Calculated properties

[PBEsol on HSE06 geometries] 4H-SiC, Ru interstitial, 4H polytype, charge +1, spin 1/2, about Cs symmetry, nucleus: Si with 4 C at 1.88 Å, 3.76 Å from the atom with the most spin (remark: the isotropic part lacks core polarization): isotropic ²⁹Si hyperfine coupling a = -33.8 MHz, axial ²⁹Si hyperfine coupling b (A∥ = a + 2b) = -1.53 MHz